Q: What does r²SCAN+rVV10 give for Cl4CsRbSn (space group I4mm, No. 107)?
A: The zz component of the Cs electric-field-gradient tensor in its principal axis system is -2.60 ×10²¹ V/m², the EFG asymmetry parameter η at the Cs site is 0.00, the Cs quadrupolar coupling magnitude is 0.216 MHz, the maximum cesium nuclear quadrupole resonance (NQR) frequency is 0.046 MHz, the zz component of the Rb electric-field-gradient tensor in its principal axis system is -2.49 ×10²¹ V/m² and the EFG asymmetry parameter η at the Rb site is 0.00.

Task: estimate the r²SCAN result for LiCoSe2 (space group P-3m1).
Answer: distance to the convex hull 17 meV per atom, cohesive energy 3.57 eV atom⁻¹ and theoretical density 5.60 g/cm³